DFT results

- K2BaCd2Te4 (space group P-1, #2), Sb atom occupying a Cd lattice site (Sb_Cd), 1 out of 6: PET-OMat-S+D3(BJ) (machine-learned potential) energy of substitution 1.71 eV
- BaSi2 (space group P4332), (001) surface, 11.7 Å film: GGA-PBEsol specific surface energy 0.85 J/m²
- TiPdNiGa (space group F-43m, #216), (1 1 0) surface, 6.4 Å slab: MVS electronic density of states near the Fermi level (within about 0.2 eV) 0.627 states/eV per atom
- NiRh3Ag2Cu6 (space group I4mm, #107): r²SCAN formation energy 0.12 eV atom⁻¹
- ordered SnS0.2Te0.8 (space group R-3m, #166), (11-20) surface, 6.6 Å slab: GGA-PBEsol nearest-neighbor distance averaged over all atoms 2.792 Å, film thickness (nucleus to nucleus) 4.424 Å, shortest nearest-neighbor distance 2.438 Å
- Sc5SeS5 (space group C2/m), (100) surface, 5.5 Å film: r²SCAN calculated band gap Eg 0.00 eV
- La3Se2S (space group P-3m1, #164), I atom occupying a S lattice site (I_S), 1 out of 4: WC electronic density of states near the Fermi level (within about 0.4 eV) 0.594 states/eV per atom
- Ag3NbS2Se2 (space group Cmm2, #35), Mo atom occupying a Nb lattice site (Mo_Nb), 1 out of 4: r²SCAN total spin magnetic moment of the cell 0.999 Bohr magnetons, max. atomic spin moment ms 0.809 Bohr magnetons
- Fe2ZnAl (space group I-4m2, #119), (1 0 0) surface, 3.6 Å slab: vdW-DF2 (remark: doubtful: it includes the strain energy of another functional's geometry) specific surface energy 1.47 J/m²
- MgCd2Te3 (space group Cmc21), (110) surface, 4.5 Å film: sX-LDA calculated band gap Eg 2.87 eV
- V3Cu (space group Pm-3n, #223): r²SCAN electronic density of states near the Fermi level (within about 0.4 eV) 1.153 states/eV per atom, spin polarisation near the Fermi level 16.39 %, max. atomic spin moment ms 0.380 Bohr magnetons
- CuAgAl2S2Te2 (space group P1, #1): GAM mean atomic volume 25.8 Å^3/atom
- Zr6IrTe2 (space group P31m), neutral Te vacancy, 27-atom cell: OFR2 electronic density of states near the Fermi level (within about 0.4 eV) 0.878 states/eV per atom
- CaLa2ZrO6 (space group R-3, #148), (11-20) surface, 8.9 Å slab: LDA E_vac − E_CBM 2.32 eV
- Sb2AsS2 (space group C2/m, #12), Ga atom occupying an As lattice site (Ga_As), 16.7% Ga doping: r²SCAN+rVV10 a 10.95 Å, lattice parameter b 3.981 Å, cell length c 12.47 Å, mean distance between the dopant and its 3 nearest neighbours 2.560 Å, atomic volume change ΔΩ/Ω0 0.884 %
- Sc2ZrO (space group Cmmm): MACE-MPA-0 (machine-learned potential) (remark: without LO-TO splitting) highest phonon wavenumber at q = 0 (without LO–TO splitting) 425 cm⁻¹
- TiMoC (space group R3m, #160), S atom occupying a C lattice site (S_C) (site 2 of 2), 1 out of 8: MS-B86bl electronic density of states near the Fermi level (within about 0.4 eV) 0.698 states/eV per atom
- Ti4Mo3 (space group C2/m), (100) surface, 9.5 Å film: LDA electronic density of states near the Fermi level (within about 0.2 eV) 1.314 states/eV per atom
- ZrCoGe (space group Pnma), (010) surface, 3.9 Å film: HSE06 (remark: doubtful: it includes the strain energy of another functional's geometry) specific surface energy 2.19 J/m²
- Ga4P3Sb (space group I-42m), (100) surface, 14.0 Å film: rev-vdW-DF2 E_vac − E_CBM 4.58 eV
- rocksalt SnSe (space group Fm-3m, #225), Ca atom occupying a Sn lattice site (Ca_Sn), 1 out of 16: r²SCAN a 6.023 Å, mean distance between the dopant and its 6 nearest neighbours 2.982 Å, atomic volume change ΔΩ/Ω0 0.053 %
- Mo5B3 (space group Fmmm, #69), C atom occupying a B lattice site (C_B) (10-fold site), 1 out of 12: r²SCAN+SOC electronic density of states near the Fermi level (within about 0.4 eV) 0.505 states/eV per atom
- NbPt2Pd6 (space group C2/m, #12), (0 0 1) surface, 17.7 Å slab: HISS electronic density of states near the Fermi level (within about 0.2 eV) 0.465 states/eV per atom
- TiCrMnAl (space group F-43m): optB86b-vdW+SOC net magnetic moment μ 0.96 μ_B/atom
- MnB4 (space group Pnnm, #58), (0 1 0) surface, 8.0 Å slab: PET-OMat-S (machine-learned potential) specific surface energy 3.73 J/m²
- Pt6GaAl (space group P4/mmm): r²SCAN a 3.901 Å, cell length c 7.804 Å, volumetric mass density 17.72 g/cm^3, nearest-neighbor distance averaged over all atoms 2.745 Å, average bond length from Ga to its 12 closest atoms 2.771 Å
- FeSb2Se4 (space group P-1, #2), Br atom occupying a Se lattice site (Br_Se) (site 2 of 4), 1 out of 16: PBEsol+DMFT (remark: not the ground state; doubtful: the cells may differ in a second way, such as a distortion that only some of them made, so their differences needn't come from the stated change) largest persistent d-electron local moment in the paramagnet 3.093 Bohr magnetons, maximum short-time (τ = 0) d-shell moment 3.187 Bohr magnetons
- HfSSe, neutral Hf vacancy (next to 2 S and 4 Se) in a sheet, 36-atom cell: HISS+SOC calculated largest energy gap near the Fermi level 2.045 eV, calculated E_gap (HOMO-LUMO) 2.045 eV
- Zr3Cr8Al (space group P3m1), neutral Al-on-Cr antisite (site 1 of 4), 36-atom cell, from the pure elements: r²SCAN+rVV10 formation energy E_f -0.86 eV
- Na2TiTeO6 (space group R3, #146), neutral Te vacancy defect (Vac_Te), supercell size: 40 atoms: MS-PBEl total spin magnetic moment of the cell 5.999 Bohr magnetons, max. atomic spin moment ms 0.791 Bohr magnetons
- Mg3YZn3 (space group P63/m, #176), (0001) surface, 11.4 Å slab: r²SCAN calculated band gap Eg 0.00 eV
- In7Te (space group Fm-3m): r²SCAN electronic density of states near the Fermi level (within about 0.4 eV) 0.426 states/eV per atom